We ran r2SCAN+rVV10//rev-vdW-DF2 on the dissociation of adsorbed AlH(CH₃)₂Cl into adsorbed AlH(CH₃)Cl and CH₃ on the Al-terminated Al₃Ta(110) surface (remark: this method puts whole depositions too far uphill) and found that its energy change of the surface reaction, each species adsorbed on its own is -0.40 eV.

We ran r2SCAN+rVV10 on the reaction [C6H6N]* + MoO2Cl2 → Cl* + [C6H6N]MoO2Cl at a full inhibitor layer of aniline (bound by aniline + OH* → C6H6N* + H2O; 4.3 per nm²), less one molecule per cell, on a-InGaZnO₄ with an OH site density of 6.9 sites/nm² (lateral cell area: 1.16 nm²) (remark: not checked against measurements; one patch of a glass that a learned potential made; the slab has a lower form) and found that its reaction energy from the separated reactants to the separated products is 0.80 eV.

We ran HSE06-D3(BJ)//r2SCAN+rVV10 on the reaction SiH3CH3(g) + H* → SiH2CH3* + H2(g) (exchange with a surface group; the two bonds swap partners) at a surface Ge atom next to Si on H-covered Si(001)-2×1 (2.36 nm² cell) (remark: not checked against measurements; a state may be no true minimum) and found that its net energy change for adsorption plus surface reaction, starting from separated reactants and excluding product desorption is -0.47 eV and its ΔE_des (gaseous product) is 0.03 eV.

We ran optB88-vdW//rev-vdW-DF2 on the surface reaction CH₃OH(ads) + Cl(ads) → CH₃O(ads) + HCl(ads) on W(110) (remark: not checked against measurements) and found that its energy change of the surface reaction, each species adsorbed on its own is 0.86 eV.

When the surface reaction Si₃H₈_ad → SiH₃SiHSiH₃_ad + H_ad on Si-terminated MoSi₂(112) (tetragonal phase) in the presence of 12.1 coadsorbed O per nm² (simulation cell of 1.24 nm² in the surface plane) is calculated with optB88-vdW//rev-vdW-DF2 (remark: not checked against measurements; the surface itself rearranges; the layer has a lower arrangement that the search missed; may include a further rebuilding of the surface), the energy change of the surface reaction, each species adsorbed on its own is -0.24 eV.

We ran optB88-vdW//rev-vdW-DF2 on CHC(C)OH* → CHC(C)O* + H* on Rh(211) (remark: not checked against measurements) and found that its energy change of the surface reaction, each species adsorbed on its own is 0.15 eV.

We ran rev-vdW-DF2 on the reaction Ti(CH3CH(CH3)OH)(CH3CH(CH3)O)3N* → Ti(CH3CH(CH3)O)3N* + CH3CH(CH3)OH* on N/Ti-terminated TiN(100) (remark: this method puts whole depositions too far uphill) and found that its energy change of the surface reaction, each species adsorbed on its own is 0.10 eV.

We ran r2SCAN+rVV10 on the reaction Hf-O + HCl → Hf-Cl + H-O of one molecule with one Hf-O bond in amorphous HfO2 (at one 2.12 Å bond picked as typical, with the attacked Hf bonded to 7 O, and the leaving O to 4 Hf at angles of 97°, 103° and 104° to the bond) (remark: this method missed its lab check on reaction energies; a learned potential made the glass; other bonds change too; the search is unsure in glasses with a metal; the molecule falls apart with no barrier; the attacked bond doesn't fully break; includes a lasting rearrangement of the glass) and found that its energy change on reaction, starting from the free gas and the gas-free glass (negative when favoured) is 1.85 eV.